Computed values

Ni₂MnIn₃Cl₉ in Cmmm by r2SCAN+U+rVV10 => formation energy from the elements -1.08 eV/atom
La₃Mn₂NbO₉ in P3̄m1 by r2SCAN+U => formation energy from the elements -3.04 eV/atom
BST50 in C222₁ by r2SCAN => formation energy from the elements -3.36 eV/atom
barium bismuth niobate in I4/mmm by HSE06 => formation energy from the elements -2.27 eV/atom